First-principles data

With optB88-vdW//rev-vdW-DF2, we obtain for the surface reaction Ru(cyclo[CH2CHCHCHCHCH])(ads) → Ru(ads) + cyclo[CH2CHCHCHCHCH](ads) on RuAl(110) (Al/Ru termination) (remark: the same calculation in rev-vdW-DF2 missed its lab check; an adsorbate's ring lies on the surface, and has nearly left its metal; DFT didn't follow the whole path; further bonds break past the saddle) an activation energy from the adsorbed reactant of 1.30 eV.
Calculations on the elementary step CH3OH* → CH3* + OH* on Ir(111) at an Cl precoverage of 7.8 nm⁻² (surface cell area 1.03 nm²) with rev-vdW-DF2 (remark: this method missed its lab check on clean surfaces' barriers; the layer rearranges into a higher form than its reference, and a lower one may exist; the search may have missed a lower arrangement of the layer; a lower path, on which other bonds change too, may exist) yield an activation energy from the adsorbed reactant of 2.65 eV and a reverse E_a relative to isolated adsorbed products of 2.02 eV.
With optB88-vdW//rev-vdW-DF2, we obtain for the elementary step Mo(CO)6* → Mo(CO)5* + CO* on Mo(321) at an O precoverage of 10.8 nm⁻² (surface cell area 1.67 nm²) (remark: the same calculation in rev-vdW-DF2 missed its lab check on clean surfaces' barriers; an adsorbed state may be short-lived; the layer rearranges into a higher form than its reference, and a lower one may exist) an activation energy from the adsorbed reactant of 0.66 eV.
Calculations on the reaction CF2* → CF* + F* on Rh(100) with rev-vdW-DF2 (remark: this method missed its lab check) yield an activation energy from the adsorbed reactant of 0.31 eV.
With rev-vdW-DF2, we obtain for the reaction Ru(C6H6)(chd)* → Ru(chd)* + C6H6* on Ru(10-11) (chd: 1,3-cyclohexadiene) (remark: this method missed its lab check; the path may rise further; only an estimate, as no saddle converged; further bonds break past the saddle) an activation energy from the adsorbed reactant of 0.61 eV and an apparent activation barrier, referenced to the gas-phase reactant of -1.35 eV.
With RPBE//rev-vdW-DF2, we obtain for the reaction Co(cyclo[CCHCHCHCH])* → Co* + cyclo[CCHCHCHCH]* on Co/Si-terminated CoSi2(110) (remark: the saddle has no imaginary mode on a rigid slab) an activation energy from the adsorbed reactant of 0.42 eV.
Calculations on the bond scission step c-[CH(SiI)CHCHCHCH]* → c-[CH(Si)CHCHCHCH]* + I* on the Sc/Si termination of ScSi(010) (lattice constants c < a < b) with rev-vdW-DF2 (remark: this method missed its lab check) yield an activation energy from the adsorbed reactant of 0.08 eV.
With RPBE//rev-vdW-DF2, we obtain for the reaction Al(N(CH3)2)(dmap)* → Al(N(CH3)2)* + dmap* on Al-terminated NiAl(100) (dmap: 1-dimethylamino-2-propoxide) (remark: only an estimate, as no saddle converged) an activation energy from the adsorbed reactant of 0.84 eV.
Calculations on the elementary step SiH2I2* → SiH2I* + I* on the I-precovered (6.5 per nm²) Si-terminated TaSi2(10-12) surface (surface cell area 1.53 nm²) with r2SCAN+rVV10//rev-vdW-DF2 (remark: the same calculation in rev-vdW-DF2 missed its lab check on clean surfaces' barriers; the surface itself rearranges; an adsorbed state may be short-lived; it may split as it lands; the barrier may be far too high, as the path may not begin at the reactant's lowest pose; the layer rearranges into a higher form than its reference, and a lower one may exist; the search may have missed a lower arrangement of the layer) yield an activation energy from the adsorbed reactant of 2.59 eV.
Calculations on CH3I(ads) → CH3(ads) + I(ads) on Al/Cu-terminated θ-CuAl2(101) with optB88-vdW//rev-vdW-DF2 (remark: the same calculation in rev-vdW-DF2 missed its lab check) yield an activation energy from the adsorbed reactant of 0.61 eV and an apparent activation barrier, referenced to the gas-phase reactant of 0.14 eV.
Calculations on the elementary step SiH3F* → SiH3* + F* at the Si/Ti-terminated (0001) surface of Ti5Si3 with optB88-vdW//rev-vdW-DF2 (remark: the same calculation in rev-vdW-DF2 missed its lab check; the program warned about an electronic state; it probably has a faster way to split) yield an activation energy from the adsorbed reactant of 0.32 eV and an apparent activation barrier, referenced to the gas-phase reactant of -2.10 eV.
With r2SCAN+rVV10//rev-vdW-DF2, we obtain for the reaction Al(N(CH3)2)Cl* → Al(N(CH3)2)* + Cl* on Al/Cu-terminated η2-CuAl(001) (axes b < c < a) (remark: the same calculation in rev-vdW-DF2 missed its lab check) an activation energy from the adsorbed reactant of 0.81 eV.
With rev-vdW-DF2, we obtain for the reaction Hf(NH2)CpCl2* → Hf(NH2)CpCl* + Cl* on Hf/N-terminated HfN(100) (remark: this method missed its lab check) an activation energy from the adsorbed reactant of 0.31 eV.